Computed values

Q: What does GGA-PBEsol give for In_Au (site 2 of 3) in Ba2Au4Ga3Sn (C222, No. 21) (1-in-12 replacement)?
A: The density of states within about 0.4 eV of the Fermi level is 0.487 states/eV per atom.

Q: What does r²SCAN give for HfPd5Al (P4/mmm, No. 123)?
A: The density of states within about 0.4 eV of the Fermi level is 0.183 states/eV per atom.

Task: estimate the optB86b-vdW result for ZrNi5As (P4/mmm, No. 123).
Answer: density of states within about 0.4 eV of the Fermi level 0.435 states/eV per atom

Q: What does HSE give for neutral V_Pd (4-fold site) in Pd2P (P31m, No. 157) (simulation box of 27 atoms)?
A: The density of states within about 0.4 eV of the Fermi level is 0.408 states/eV per atom.

Task: estimate the HSE result for neutral Se_In in InSnSe3 (P-1, No. 2) (simulation box of 30 atoms).
Answer: density of states within about 0.4 eV of the Fermi level 0.170 states/eV per atom

Task: estimate the LDA result for HfNiSiGe (Pm, No. 6).
Answer: density of states within about 0.4 eV of the Fermi level 0.275 states/eV per atom

Task: estimate the HSE12 result for neutral Sb_Ti in TiNb2Sb (P42/mmc, No. 131) (simulation box of 32 atoms).
Answer: density of states within about 0.4 eV of the Fermi level 0.546 states/eV per atom

Q: What does r²SCAN give for Pb_Ge (6-fold site) in EuCoGe3 (I4mm, No. 107) (1-in-15 replacement)?
A: The density of states within about 0.4 eV of the Fermi level is 1.214 states/eV per atom, the spin polarisation near the Fermi level is 68.20 %, the net spin moment of the cell is 33.69 μB and the largest spin moment on one atom is 6.768 μB.

Q: What does optB86b-vdW give for Pt_Ir in A15 V3Ir (1-in-8 replacement)?
A: The density of states within about 0.4 eV of the Fermi level is 0.894 states/eV per atom.

Task: estimate the r²SCAN result for Ga_Au in Ti3AuH3 (Pm-3n, No. 223) (1-in-4 replacement).
Answer: density of states within about 0.4 eV of the Fermi level 0.509 states/eV per atom

Task: estimate the HSE result for W2Mo4C5Si (P3m1, No. 156).
Answer: density of states within about 0.4 eV of the Fermi level 0.245 states/eV per atom

Q: What does HISS give for neutral C_N (site 3 of 4) in Hf2Zr5C3N4 (Cm, No. 8) (simulation box of 42 atoms)?
A: The density of states within about 0.4 eV of the Fermi level is 0.175 states/eV per atom.